Calculated properties

* CaY3C6 [R3c], spin-orbit: if heavy: anisotropic Eliashberg theory in r2SCAN superconducting temperature by anisotropic Eliashberg theory in r2SCAN, with any correction for spin-orbit coupling 26.3 K
* Pd3NiO8 [R-3m, #166], temperature: 300: r²SCAN lattice thermal conductivity along c at 300 K by the Boltzmann equation in r2SCAN 76.82 W/(m K), rise in the lattice thermal conductivity in r2SCAN at 300 K with one isotope of each element 14.1 %
* BiSb4S8 [F-43m, #216]: r2SCAN+rVV10 volume 28.0 Å³ per atom
* ordered Hf0.5Zr0.5O2 [P2_1, #4]: HSE calculated least direct gap 5.85 eV, calculated band gap with spin-orbit coupling 5.68 eV
* ε-vanadium oxyphosphate [Cc, #9]: r²SCAN (remark: without LO-TO splitting) top optical phonon 1160 cm⁻¹
* PaCoSn [F-43m], temperature: 900, bands: hse06, carriers: holes, doping: 19: phonons at Γ and the response to a field (r2SCAN) static permittivity, as AMSET was given it 49.8, polar phonon's effective energy 20 meV
* Sc2Os3Al [P63/mmc]: r²SCAN shear modulus 55 GPa, Young's modulus 152 GPa
* V3Sr5O13 [P-3, #147]: HSE calculated band gap 3.83 eV
* ε-bismuth trioxide (110) surface: r2SCAN+rVV10 ionization potential 5.29 eV
* YHf3S6 [C2/m]: r2SCAN+rVV10 volume 21.2 Å³ per atom
* RaSiO3 [P63/mmc], temperature: 300: Boltzmann equation in r2SCAN mean lattice thermal conductivity at 300 K by the Boltzmann equation in r2SCAN 18.29 W/(m K), lattice thermal conductivity in r2SCAN at 300 K in the worst direction 4.26 W/(m K), ratio of the lattice thermal conductivity in r2SCAN at 300 K in the best direction to that in the worst 10.9, mean width of the phonons, as a share of their frequency, in r2SCAN at 300 K 1.8 %, share of the lattice thermal conductivity that is tunnelling between modes at 300 K by the Boltzmann equation in r2SCAN 1.69 %
* V2O4F [Cm]: r2SCAN+U+rVV10 calculated band gap 0.58 eV
* SnLaPb2TlSe4S [R3m, #160]: r²SCAN volume 30.0 Å³ per atom
* Au2Ca [Fd-3m, #227]: r²SCAN energy of formation -0.64 eV per atom
* AlLaN2 [P2_1/c, #14]: G0W0 with the Bethe-Salpeter equation (from r2SCAN) energy of the lowest direct exciton by G0W0 and the Bethe-Salpeter equation 3.92 eV, calculated binding energy of the exciton that the optical gap counts 0.21 eV
* hafnium tungstate (HfW2O8) [C2/c, #15]: r2SCAN+rVV10 volume 12.6 Å³ per atom